DFT results

slab model of the tetragonal HfO₂ (112) surface (P42/nmc, free-standing, 8 cation layers), (a, b, c) = (3.6, 3.6, 5.2) Å for indexing, 2:1 F-for-O exchange on both faces, 1 O replaced per face per 36 Å² cell
functional: r²SCAN+rVV10
remark: not checked against measurements; it may have no barrier to the lower form; only metastable
surface stress component parallel to the 5.04 Å lattice vector (positive = tensile): -2.28 N/m
tension-positive surface stress at right angles to the cell's 5.04 Å side: 3.69 N/m
absolute value of the shear surface stress τ_xy with x parallel to the 5.04 Å lattice vector: 1.03 N/m